DFT results

Formula, Symmetry, Case, Method, Remark, Result
Mo4ZnSiC2, P-6m2, -, PBEsol, -, shear modulus (VRH average) 113.7 GPa; Hill Young's modulus E_H 290.5 GPa; elastic tensor component C11 351.2 GPa; elastic tensor component C12 112.2 GPa; elastic tensor component C13 177.9 GPa; elastic tensor component C33 321.9 GPa
Si7C, "P-4m2, No. 115", "+1% (001) biaxial strain, out-of-plane dimension fixed", HSE06, doubtful, theoretical bandgap 0.37 eV
CaZnO2, "Pnma, No. 62", -, PBEsol, -, Debye temperature from elastic constants 518.2 K
Mg2Al3GaO8, Cm, -, PBEsol, -, formation energy from the elements -2.74 eV/atom